Calculated properties

Li2YScSeS3 (Pm) by EV93 (remark: doubtful) → effective mass of electrons 0.62 m_0
cubic LiCa4Ga3N6 (Im-3m, cubic) by r²SCAN → effective mass of electrons 0.29 m_0
monoclinic Al4N3P (Cm, monoclinic) by HISS → effective mass of electrons 0.32 m_0
tetragonal In2Ga3N5 (I-4m2, tetragonal) by BEEF-vdW → effective mass of electrons 0.05 m_0
CsKLi2Te2 (P4mm) by GGA-PBEsol → effective mass of electrons 0.25 m_0
trigonal MgBeZnTe3 (P3m1, trigonal) by TASK → effective mass of electrons 0.22 m_0
orthorhombic MgCd4TeS4 (Imm2, orthorhombic) by GGA-PBEsol → effective mass of electrons 0.13 m_0
orthorhombic Cs2V2Br5Cl (Amm2, orthorhombic) by LDA (remark: not the ground state; doubtful: the gap is so narrow that the bands may be inverted) → effective mass of electrons 1.63 m_0
tetragonal MgCdZn2Se4 (P-42m, tetragonal) by GGA-PBEsol → effective mass of electrons 0.11 m_0
KNaLi2Se2 (P4mm) by r²SCAN → effective mass of electrons 0.30 m_0
Ba4SbBr5 (Immm) by EV93 → effective mass of electrons 0.52 m_0
monoclinic K2Li2ThS4 (C2/m, monoclinic) by r2SCAN+D4+SOC (remark: doubtful) → effective mass of electrons 0.96 m_0